With r2SCAN+U, we obtain for NdCr19O48 (P1) (remark: 4f moments left out) a largest atomic moment of 2.31 μB, a magnetisation of 0.04 T and a lead of parallel spins over the best other order of -17 meV per magnetic atom.
Calculations on LuAP perovskite with r2SCAN yield a density of 8.37 g/cm³, an energy above competing phases of 8 meV/atom and a cohesive energy of 6.90 eV/atom. As measured, LuAlO3 (Pnma) has a density of 8.3 g/cm³ (perovskite, single crystal, Ce-activated).
With PBEsol, we obtain for the (010) surface of Fr2GeO3 (Cmce) an ionization energy of 3.43 eV.
With r2SCAN+rVV10, we obtain for PF3 (phosphorus trifluoride) (Pnma) a shear modulus of 3 GPa and a Young's modulus of 9 GPa.
With r2SCAN, we obtain for YbW4C4 (I4/m) a magnetic moment of 0.00 μB per atom.
With anisotropic Eliashberg theory in r2SCAN, we obtain for MgZr3P4 (Pm-3m) a superconducting temperature by anisotropic Eliashberg theory in r2SCAN of 2.1 K.
With r2SCAN+rVV10, we obtain for the (112) facet of Ba4AgHgGeAs (P4/mmm) a work function of 2.73 eV.
With r2SCAN, we obtain for HBO2 (P21) a largest coupling of a longitudinal thickness vibration of 6.9 %, a largest longitudinal piezoelectric strain coefficient of 4.2 pC/N, a largest longitudinal piezoelectric stress coefficient of 1.07 C/m², a largest transverse coefficient e31,f of a clamped film of 0.49 C/m², a largest longitudinal piezoelectric voltage coefficient of 62.5 mV m/N and a largest harvesting figure e31,f²/ε of 4.2 GPa.
With r2SCAN, we obtain for YFe3CoSb12 (R-3) a volume of 22.2 Å³ per atom.
With r2SCAN, we obtain for the (11-20) facet of MgSi10C10 (R3m) a surface energy of 2.92 J/m².
Calculations on MnPo (F-43m) (temperature: 300) with r2SCAN+rVV10 (remark: without scattering by spins) yield a lattice thermal conductivity in its best direction at 300 K by the Boltzmann equation in r2SCAN of 4.29 W/(m K), a mean lattice thermal conductivity with one isotope of each element at 300 K by the Boltzmann equation in r2SCAN of 4.29 W/(m K), a lattice thermal conductivity along a at 300 K by the Boltzmann equation in r2SCAN of 4.29 W/(m K), a lattice thermal conductivity along b at 300 K by the Boltzmann equation in r2SCAN of 4.29 W/(m K) and a lattice thermal conductivity along c at 300 K by the Boltzmann equation in r2SCAN of 4.29 W/(m K).
Calculations on PbZrO3 (PZO) (Pbam) with PBE0 yield a computed least direct gap of 4.59 eV, a density of 8.03 g/cm³ and an energy above competing phases of 43 meV/atom. As measured, it has a density of 8.3 g/cm³.